Computed values

When the (11-20) facet of GaAlNAs (P3m1, No. 156) (7.1-Å-thick slab) is calculated with GGA-PBE, the electron affinity is 4.01 eV.